{"formula": "low-cristobalite SiO2(101) (single-silanol coverage: 4.9 nm⁻²)", "case": "gain peak (mostly the antisymmetric C-H stretch of CH3 bonded to N; the lower in wavenumber of 2 such) in the infrared difference spectrum (after less before, reacting groups only, field normal to the surface, 20 cm-1 line width) of the step Hf-O-H* + Hf(NMe2)4 → Hf-O-Hf(NMe2)3* + HNMe2 (earlier: HfCl4 binds at O-H and loses Cl as HCl, then H2O replaces the grafted group's Cl with OH, releasing HCl (three times)), simulation cell of 1.6 nm²", "xc": "r2SCAN+rVV10", "remark": "such values missed their lab check in r2SCAN+rVV10; the product may have lower forms", "harmonic normal-mode frequency [cm-1]": 2976}